MACE-MPA-0 (machine-learned potential) run on Ga₃PAs₂ (#8), -2% uniaxial strain along [010] finished: energy relative to the unstrained cell = 3.033 meV/atom, uniaxial stress, positive in tension = -2.147 GPa
WC run on Cs₂PbSe₃ (#12), at 1.5 GPa finished: volume = 34.8 Å³ per atom
TPSS run on Fe₂CoPd (#65) finished: density of states within about 0.2 eV of the Fermi level = 0.816 states/eV per atom, mean Fermi velocity = 3.166 10⁵ m/s, spin polarisation near the Fermi level = -66.45 %, largest spin moment on one atom = 2.727 μB
PBE+U run on Eu₂BO₃I (#14) finished: formation energy = -2.93 eV per atom
PBEsol run on Ga₆P₂AsSb₃ (#156) (remark: without LO-TO splitting) finished: highest zone-center phonon frequency = 349 cm⁻¹
GW (G0W0@PBE) run on ordered Ga₀.₇₅Al₀.₂₅N (#156), +1% biaxial strain in the (10-10) plane finished: calculated band gap = 3.40 eV [observed: Ga0.75Al0.25N (alloy): optical gap = 4.2 eV (film, nanostructure, 10 K, approximate absorption edge, waveguide layer in GaN quantum dot heterostructure, photoluminescence excitation)]
PBEsol run on δ-WN, +1% biaxial strain in the (0001) plane finished: lattice constant a = 2.876 Å, lattice constant c = 2.856 Å, density = 16.06 g/cm³, mean distance to the nearest neighbour = 2.190 Å, shortest distance from W to its first shell of neighbours = 2.190 Å, longest distance from W to its first shell of neighbours = 2.190 Å [observed: unstrained WN (hexagonal, P-6m2): density = 15940 kg/m³, or 15.94 g/cm³; unstrained WN (simple hexagonal, P-6m2): a = 2.893, c = 2.826 Å (298 K)]
optB88-vdW run on ordered Cd₀.₂₅Zn₀.₇₅O (#160) (remark: doubtful: the gap is so narrow that the bands may be inverted) finished: mean electron effective mass = 0.08 electron masses